First-principles data

non-crystalline InGaZnO4 formed by cooling at 270 kelvin per picosecond, O atom (bonded to 2 In and 1 Ga; 2.55 Å from the defect) at an O vacancy holding one H (charge +1; as H on metal; the missing O was bonded to 2 In and 2 Ga; nearest metals Ga at 1.9 Å, In at 2.2 Å, Ga at 2.6 Å, In at 2.8 Å and In at 3.5 Å) | DFT-r2SCAN (remark: such values missed their lab check; a learned potential made the glass) | nuclear quadrupole coupling constant C_Q of ¹⁷O 4.74 MHz | EFG tensor asymmetry 0.45